{"formula": "hafnium titanium carbide HfTiC2", "sg": "R-3m, #166", "xc": "G₀W₀@r2SCAN", "G0W0 quasiparticle lifetime of electrons 2 eV above the Fermi level [fs]": 18.4, "electron IMFP at 2 eV (G0W0) [nm]": 9.2, "electron IMFP at 5 eV (G0W0) [nm]": 1.6, "G0W0 hole lifetime at 2 eV [fs]": 15.5, "hole IMFP at 2 eV (G0W0) [nm]": 8.4}
{"formula": "Co3TiO8", "sg": "P21/c", "xc": "DFT (r2SCAN)", "E_f [eV/atom]": -1.62}
{"formula": "NaSn2N2", "sg": "R-3m", "xc": "r2SCAN+rVV10", "remark": "with spin-orbit coupling", "energy relative to the most stable decomposition products [meV per atom]": 51}
{"formula": "Sc5TiB8O2", "sg": "P2/m, #10", "case": "(001) surface", "xc": "DFT (r2SCAN)", "surface formation energy [J/m^2]": 2.08}
{"formula": "CS2", "sg": "I-42d, #122", "xc": "r2SCAN with the gap of HSE06, with independent particles", "extinction coefficient k of the film at 532 nm": 0.00, "Re(ñ) of the film at 532 nm": 2.78}
{"formula": "Ag-Zn-Al compound Ag3Zn5Al3", "sg": "P3m1, #156", "xc": "DFT (r2SCAN)", "modulus of rigidity (G) [GPa]": 34, "Young's modulus [GPa]": 92}
{"formula": "Mn-Co compound MnCo3", "sg": "P4/mmm, #123", "xc": "G₀W₀@PBEsol", "inelastic lifetime τ of 2 eV electrons from PBEsol-based G0W0 [fs]": 3.3, "electron IMFP at 2 eV from PBEsol-based G0W0 [nm]": 1.1, "electron IMFP at 5 eV from PBEsol-based G0W0 [nm]": 1.1, "G0W0/PBEsol hot-hole lifetime at 2 eV [fs]": 2.9, "inelastic mean free path λ_h for holes at 2 eV from one-shot GW with a PBEsol starting point [nm]": 0.5, "ratio of majority-spin to minority-spin electron inelastic mean free paths at 2 eV (G0W0 on PBEsol)": 17.5}
{"formula": "CdGeTe2", "sg": "Pnma", "xc": "hybrid DFT (HSE06)", "computed band gap [eV]": 1.81}
{"formula": "PaNbO5", "sg": "Pbcm", "xc": "DFT (r2SCAN)", "volume per atom [Å3/atom]": 14.4}
{"formula": "sodium silver aluminum selenide Na2AgAl3Se6", "sg": "C2/c, #15", "xc": "DFT (r2SCAN)", "bulk modulus B_0 [GPa]": 33}
{"formula": "Sc2Ti2PN3", "sg": "P63/mmc, #194", "xc": "DFT (PBEsol)", "bulk modulus B_0 [GPa]": 213}
{"formula": "ZnAl3ZrN5", "sg": "P63mc", "xc": "DFT (r2SCAN)", "mass density [g/cm³]": 4.57, "energy relative to the most stable decomposition products [meV per atom]": 27, "cohesive energy E_c [eV/atom]": 5.59}